Simulation summary

formula & method & remark & harmonic heat capacity (100 K) [J/(g K)] & harmonic heat capacity (150 K) [J/(g K)] & harmonic heat capacity (200 K) [J/(g K)] & harmonic heat capacity (250 K) [J/(g K)] & harmonic heat capacity (300 K) [J/(g K)] & harmonic heat capacity (400 K) [J/(g K)] \\
\hline
amorphous Ge20P10Se52Te18 & r2SCAN+rVV10 & a learned potential made the glass & 0.207 & 0.247 & 0.268 & 0.280 & 0.287 & 0.295 \\